r2SCAN, with independent particles predicts that titanium tungsten germanide (TiW2Ge6) [C222] has a thin-film extinction coefficient (k) at λ = 248 nm of 3.05 and a real part of the film's complex refractive index at 248 nm of 3.11.

r2SCAN gives a (2 1 1) slab of calcium aluminum oxide (Ca2AlO4) [I4/mmm] a surface formation energy of 1.12 J m⁻².

r2SCAN predicts that NiRhBe2 intermetallic [Fm-3m] has a lowest principal value of ρ_e-ph at room temperature from r2SCAN with any correction for spin-orbit interaction of 3.80 μΩ cm.

HSE06 predicts that α-VBiPbO5 has a mean atomic volume of 17.0 Å3/atom.